Computed values

ThPI (space group P4/nmm) by r²SCAN+rVV10 → net moment 0.0 μB/atom